formula	space group	functional	result
Y4SnGeC	No. 63	r²SCAN	yttrium 4d occupation number per atom 1.9; tin 5s occupation number per atom 1.4; centre of gravity of the occupied Sn 5s states with respect to the Fermi energy -7.47 eV; tin 5p occupation number per atom 3.3; centre of gravity of the occupied Sn 5p states with respect to the Fermi energy -2.00 eV; germanium 4s occupation number per atom 1.4
Na3La2PuS6	No. 12	r²SCAN+rVV10	lanthanum 5d occupation number per atom 1.7; lanthanum 4f occupation number per atom 0.2; mean energy of the filled lanthanum 4f states measured from the valence band edge -2.16 eV; plutonium 6d occupation number per atom 2.0; plutonium 5f occupation number per atom 5.3; mean energy of the filled plutonium 5f states measured from the valence band edge -0.61 eV
Ni3PtSi2	No. 99	r²SCAN	nickel 3d occupation number per atom 8.9; centre of gravity of the occupied Ni 3d states with respect to the Fermi energy -2.61 eV; platinum 5d occupation number per atom 9.0; centre of gravity of the occupied Pt 5d states with respect to the Fermi energy -4.74 eV; silicon 3p occupation number per atom 3.0; centre of gravity of the occupied Si 3p states with respect to the Fermi energy -5.24 eV
Cu2Cr3AsS8	No. 166	r²SCAN	copper 3d occupation number per atom 9.6; centre of gravity of the occupied Cu 3d states with respect to the Fermi energy -2.07 eV; chromium 3d occupation number per atom 4.7; centre of gravity of the occupied Cr 3d states with respect to the Fermi energy -2.24 eV; arsenic 4s occupation number per atom 1.7; centre of gravity of the occupied As 4s states with respect to the Fermi energy -11.16 eV
Y2Ru5Ga9	No. 139	r²SCAN	yttrium 4d occupation number per atom 2.3; centre of gravity of the occupied Y 4d states with respect to the Fermi energy -3.08 eV; ruthenium 4d occupation number per atom 7.4; centre of gravity of the occupied Ru 4d states with respect to the Fermi energy -2.56 eV; gallium 4s occupation number per atom 1.0; centre of gravity of the occupied Ga 4s states with respect to the Fermi energy -7.46 eV
PtI4	No. 61	r²SCAN+rVV10	platinum 5d occupation number per atom 8.6; mean energy of the filled platinum 5d states measured from the valence band edge -3.81 eV; iodine 5p occupation number per atom 5.1; mean energy of the filled iodine 5p states measured from the valence band edge -2.31 eV
PtN2	Pa-3	r²SCAN	platinum 5d occupation number per atom 7.9; mean energy of the filled platinum 5d states measured from the valence band edge -4.12 eV; nitrogen 2p occupation number per atom 3.6; mean energy of the filled nitrogen 2p states measured from the valence band edge -5.61 eV
YZrAl2	No. 47	r²SCAN	yttrium 4d occupation number per atom 2.2; centre of gravity of the occupied Y 4d states with respect to the Fermi energy -1.93 eV; zirconium 4d occupation number per atom 3.2; centre of gravity of the occupied Zr 4d states with respect to the Fermi energy -1.77 eV; aluminum 3p occupation number per atom 2.2; centre of gravity of the occupied Al 3p states with respect to the Fermi energy -2.44 eV